Computed values

crystal	theory	result
a Σ3 twist (110) grain boundary in Mo with its roomy atom taken out and S for its tight atom	r²SCAN	segregation energy per defect -1.25 eV; excess volume 1.07 Å; specific resistance 1.082 fΩ m²
Σ27(115) grain boundary in Cu with S for its tight atom, in a 4-fold cell	PET-MAD (a learned potential)	segregation energy per defect -0.348 eV; boundary energy 0.695 J/m²; excess volume 0.373 Å